DFT results

[revTPSS] auric oxide in Fdd2: calculated band gap = 1.02 eV
[HSE06] Cs2GeI6 in Fm-3m, on the lattice of Cs2SnI6: calculated band gap = 0.34 eV